Calculated properties

At the r2SCAN+rVV10 level, the (1 1 1) face of tetragonal Hf₂N (dihafnium nitride) (#136) shows a surface energy of 2.47 J m-2.

At the r2SCAN+rVV10 level, trigonal Sc₃GeTe₂ (#164) shows a shear modulus G of 45 GPa and an elastic modulus of 111 GPa.

At the r2SCAN level, the (1 0 0) face of cubic W₇Mo₂₄Fe (#225) shows a surface energy of 3.56 J m-2.

According to r2SCAN, the (3 1 0) face of orthorhombic MoIr₂ (#63) has a surface energy of 3.08 J m-2.